DFT results

* Zn2GeO4 [I41/amd], B substituting for Ge, 1 in 4: vdW-DF2 (remark: doubtful) net spin magnetisation per cell 0.991 μB